Q: What does GGA-PBEsol give for full-Heusler Fe2TiGe (Fm-3m)?
A: The ρ_calc is 8.28 g cm⁻³ and the ΔE vs. competing phases is -95 meV per atom.

Q: What does r²SCAN give for MnBe3 (P63/mmc)?
A: The bulk modulus B is 120 GPa.

Q: What does Meep, on r2SCAN+rVV10 with the gap of HSE06 give for BiPtSbO6 (P312)?
A: The 193 nm extinction ratio as a wire-grid polarizer is 37.2 dB and the transmittance of the wire-grid polariser at a wavelength of 193 nm is 21 %.

Q: What does HSE give for BaNiO3 (Pnma)?
A: The computed smallest valence-to-conduction band separation at the same k-point is 3.28 eV.

Task: estimate the HSE result for GaAlGe2Si4Te2 (R3m).
Answer: minimum direct CB1–CB2 splitting near the CBM (HSE06, up to 5 eV) 0.09 eV

Q: What does r²SCAN give for GaZr2TaO8 (P-1)?
A: The elastic shear modulus is 88 GPa and the modulus of elasticity is 231 GPa.

Q: What does r2SCAN+rVV10 give for a (111) slab of CuTe (Fm-3m)?
A: The work function is 5.14 eV.

Q: What does HSE give for FeIrSb5Te (C2/m)?
A: The computed bandgap energy is 0.49 eV.

Task: estimate the HSE result for Y2O2(CO3) (Cmcm).
Answer: computed smallest valence-to-conduction band separation at the same k-point 6.03 eV and computed Eg^SOC 6.03 eV

Q: What does r²SCAN give for Hf4CN3 (Cmmm)?
A: The lowest plasma energy ħω_p over all polarisations is 6.53 eV, the second-largest principal plasma energy ħω_p as a fraction of the largest is 0.94, the integrated solar absorptance A_sol of an optically flat surface is 19 %, the visible light transmittance of a film 10 nm thick is 70 %, the −ε′/ε″ (532 nm) is 2.87 and the reflectivity at 532 nm is 79 %.

Task: estimate the AMSET without the carriers' screening of phonons (r2SCAN's bands fitted to HSE06's, with spin-orbit coupling) result for BaLaThCu3Bi4 (Cc) (temperature: 300, bands: hse06, carriers: holes, doping: 19).
Answer: μp at 300 K from AMSET 176 cm²/Vs, hole mobility μh at 300 K along the second-highest-mobility axis (AMSET) 165 cm²/Vs, relative contribution of polar optical phonons to hole scattering in the pure crystal at 300 K 97 %, 1/τ_POP (holes, pure crystal, 300 K) 15.3 per ps, AMSET-calculated mobility at 300 K for a hole concentration of 10¹⁹ cm⁻³ 127 cm²/Vs and p-type conductivity at p = 10¹⁹ cm⁻³ and 300 K (AMSET) 203 S/cm

Task: estimate the r²SCAN result for Li2AcAlS4 (I-42m).
Answer: V/N 21.0 Å³ per atom

Task: estimate the r²SCAN result for KTe2 (C2/c) (remark: only rough, in a semimetal).
Answer: second-largest principal plasma energy ħω_p as a fraction of the largest 0.91

Task: estimate the r²SCAN result for MnFeB3 (Cmcm).
Answer: elastic shear modulus 170 GPa and modulus of elasticity 408 GPa

Q: What does HSE give for ZrSeS2 (P21/m) (carriers: electrons)?
A: The minimum direct CB1–CB2 splitting near the CBM (HSE06, up to 5 eV) is 0.26 eV and the limited electron density-of-states effective mass (HSE06) is 0.56 m₀.

Q: What does r²SCAN give for Ba2La2Nd2Mg3HfTa2O18 (P21/c) (temperature: 600)?
A: The κL (avg., isotopically pure, 600 K, r2SCAN-BTE) is 1.45 W/m-K, the fractional four-phonon contribution to the inverse lifetime of heat-carrying phonons at 600 K from Boltzmann transport theory at the r2SCAN level is 13.6 % and the phonon mean free path at which the normalized cumulative κL reaches 0.5 (BTE with r2SCAN, T = 600 K) is 18.6 nm.

Task: estimate the r²SCAN result for a (0001) slab of Na3Li(CN2)2 (R-3).
Answer: E_surf 0.26 J/m^2

Q: What does HSE give for Sc2TeO6 (P42/mnm)?
A: The computed smallest valence-to-conduction band separation at the same k-point is 4.35 eV.

Q: What does G0W0 with spin-orbit coupling give for CsGeTe2 (P21/c)?
A: The computed bandgap energy is 1.55 eV.

Q: What does r2SCAN+rVV10 give for CrAlP (I4mm)?
A: The V/N is 12.1 Å³ per atom.

Q: What does r²SCAN give for the (321) surface of Na8Li(CN2)3(N3)3 (Pm-3m) (remark: perhaps lowered by a distortion)?
A: The E_surf is 0.57 J/m^2.

Task: estimate the r²SCAN result for orthorhombic LiGaS2.
Answer: bulk modulus B 47 GPa

Task: estimate the HSE result for ordered GeAs0.5P0.5 (R3m).
Answer: V/N 25.3 Å³ per atom

Task: estimate the r²SCAN result for a (110) slab of Tl4Al3Si3O12F (P-43n).
Answer: E_surf 0.76 J/m^2

Task: estimate the r²SCAN result for Mg2TiO3 (P63/mmc).
Answer: ΔE vs. competing phases 39 meV per atom

Q: What does r2SCAN+U give for CuMo2O7 (P2/c)?
A: The V/N is 15.3 Å³ per atom.

Q: What does r2SCAN+rVV10 give for CdAsP (Pna21)?
A: The heat of formation is -0.12 eV/atom.

Q: What does r2SCAN+rVV10 give for AgCuHgGeSe4 (I-4)?
A: The visible light transmittance of a film 10 nm thick is 57 %, the −ε′/ε″ (1064 nm) is 0.00, the reflectivity at 1064 nm is 34 % and the polarised reflectance contrast ΔR at 1064 nm is 1 points.

Q: What does HSE give for ZnGa2SnN4 (I-42m)?
A: The computed smallest valence-to-conduction band separation at the same k-point is 1.90 eV.

Task: estimate the r²SCAN result for hexagonal SrNiO3.
Answer: heat of formation -1.94 eV/atom

Task: estimate the r²SCAN result for cubic Laves phase LuCo2 (Fd-3m) (no spin).
Answer: ρ_calc 11.66 g cm⁻³, cohesive energy per atom 4.63 eV/atom and density of states at the Fermi level 0.975 per eV per atom

Q: What does r²SCAN give for a (110) slab of Sr2AgHg2(AsO4)3 (I41/acd)?
A: The E_surf is 0.71 J/m^2.